First-principles data

Formula & System & Method & Remark & ΔBE(O 1s) relative to the O mean in the defect-free film [eV] \\
\hline
InGaZnO4 (amorphous, low density, 5.24 g/cm³) & O atom (neighbours Ga at 1.84 Å (which has 4 O), Zn at 1.88 Å (3 O), In at 2.15 Å (5 O); 2.98 Å from the defect) at an O vacancy (charge +2; the missing O was bonded to 1 In, 1 Ga and 1 Zn; nearest metals In at 2.2 Å, Zn at 2.2 Å, Ga at 2.8 Å, Zn at 3.1 Å and In at 3.5 Å) & HSE06 ΔSCF on r2SCAN geometries & not checked against measurements; a learned potential made the glass; includes a lasting rearrangement of the glass; without the cell's charged background, about 0.2 eV higher per unit of positive charge & 0.48 \\